Calculated properties

Within DFT (r2SCAN), Pt4GeTe5 [R-3m, No. 166] (biaxial ε∥ = -2.4%, (11-20) plane) is found to have a calculated energy gap of 0.00 eV.
Within LDA (VWN), TaPtS4 [P2/m, No. 10] is found to have a DOS within ~0.2 eV of EF of 0.530 states/eV per atom.